| Compound | Symmetry | System | Functional | Remark | Result |
|---|---|---|---|---|---|
| Rb2AgNbS4 | - | thin film exposing the (010) face, thickness ~14 Å, Te replacing the outermost S atoms | r²SCAN | - | electron affinity χ 3.65 eV |
| ordered AgIn0.5Ga0.5Te2 (1 0 0) | I-42m, No. 121 | t_film = 15.7 Å | r²SCAN+D3(BJ)-ATM | - | ionization potential (IP) 4.75 eV |
| ordered In0.6Al0.2Ga0.2P | C2221, No. 20 | - | LDA | doubtful: it includes the strain energy of another functional's geometry | In3Ga2P5–In3Al2P5 mixing energy (I-4m2 endmembers as reference) 0.903 meV per atom |
| Rb2TeO4 (rubidium tellurate) | I4/mmm, No. 139 | neutral vacancy on the rubidium sublattice (V_{Rb}), 35-atom supercell | MS-B86bl | - | net spin magnetisation per cell 1 Bohr magnetons; largest local spin magnetic moment μ_spin 0.058 Bohr magnetons |